With PBEsol, we obtain for wurtzite AlN with B on 8.33% of the cation sites and Gd on 8.33% of the cation sites (stress-free, one quasi-random Al40B4Gd4N48 cell, uniform polarization reversal through the layered hexagonal structure) a c-axis spontaneous polarization, half the polarization change on switching of 130.0 μC/cm2.